Simulation summary

Formula & System & Functional & Remark & Result \\
\hline
hydrogenated amorphous silicon carbonitride (SiCN:H) with 21% H (modelled as Si46N32C26H28) & reaction Si-N + H2O → Si-OH + H-N of one molecule with one Si-N bond, at one 1.81 Å bond picked as typical, with the attacked Si bonded to 3 N and 1 C, and the leaving N to 3 Si at angles of 113° and 121° to the bond & rev-vdW-DF2 on r2SCAN+rVV10 geometries & barely checked against measurements; the glass is a bond-switching model; other bonds change too; this glass's gap and easiest reactions may be those of defects; probably about 0.2 eV too low, to judge by coupled cluster on molecules; the highest of 2 saddles & E_TS (vs. free gas + empty glass) 1.61 eV; activation barrier ΔE‡ referenced to the molecule's most stable precursor state at the bond 1.84 eV \\
a-HfO2 with a surface OH coverage of 6.7 per nm² & reaction [C5H7O2]* + HfI4 → I* + [C5H7O2]HfI3* at a full inhibitor layer of acetylacetone (enol) (bound by Hacac + OH* → C5H7O2* + H2O; 3.3 per nm²), less one molecule per cell,, supercell area of 1.19 nm² & HSE06-D3(BJ)//r2SCAN+rVV10 & not checked against measurements; from a constrained structure, not a true saddle; one patch of a glass that a learned potential made; the constraint may raise the top & E_TS − E(separated reactants) 0.30 eV; activation barrier from the adsorbed state 2.41 eV \\